First-principles data

At the HSE06 hybrid DFT level, Sr vacancy in SrMg2S3 (P-3m1) shows a (0/2+) charge transition level above the VBM of 0.80 eV, a (0/2+) charge transition level below the CBM of 2.73 eV, a (2−/0) charge transition level above the VBM of 0.82 eV and a (2−/0) charge transition level below the CBM of 2.72 eV.
According to HSE06 hybrid DFT, a Cl substitutional on O (ClO) in orthorhombic perovskite bismuth indate (Pna2_1, no. 33) (on the 4a site, fractional coordinates 0.17, 0.16, 0.23) has a (0/+) charge transition level above the VBM of 3.47 eV, a (0/+) charge transition level below the CBM of 0.70 eV, a (−/0) charge transition level above the VBM of 3.50 eV and a (−/0) charge transition level below the CBM of 0.68 eV.
According to PBE0, a defect pair of an Y substitutional on Hf and a Si substitutional on Hf (YHf–SiHf) in m-hafnia (remark: some electrons of Si_Hf–Y_Hf(-2) may be the host's own) has a binding energy (positive if bound) for (Si_Hf–Y_Hf)^{2-} from Si_Hf^{-} + Y_Hf^{-} of 0.08 eV.
At the r2SCAN with HSE06 band edges level, an In substitutional on Cd (InCd) in wurtz-stannite Ag2CdSiS4 shows a number of singly occupied orbitals in the +1 charge state of 0.00, a number of singly occupied orbitals in the 0 charge state of 1 and a number of singly occupied orbitals in the -1 charge state of 0.00.
At the HSE06 hybrid DFT level, a defect pair of a Mg substitutional on In and a C substitutional on O (MgIn–CO) in cubic indium(III) oxide (remark: C_O–Mg_In(+5) may not be converged; C_O(+6) may not be converged) shows a binding energy (positive if bound) for (C_O–Mg_In)^{5+} from C_O^{6+} + Mg_In^{-} of 3.41 eV.
At the r2SCAN meta-GGA level, the (100) face of Sr6HfO8 (Fm-3m, no. 225) (Sr2HfO4-terminated, with O beneath, from the bulk band edges) shows an EA of 0.45 eV.
At the HSE06 hybrid DFT level, the (010) surface of Gd2Ge2O7 (C2/m) (ending in Gd over 2 O, from the bulk band edges) shows a valence band maximum below the vacuum level of 6.43 eV.
According to r2SCAN with HSE06 band edges, a La substitutional on Sr (LaSr) in α-NaFeO2-type SrHfN2 (R-3m, no. 166) (remark: Its formation energy is below zero at every Fermi level, so either the crystal takes up this defect in bulk, or a competing phase that would limit it isn't listed) has a (0/+) charge transition level above the VBM of 1.19 eV and a (0/+) charge transition level below the CBM of 0.00 eV.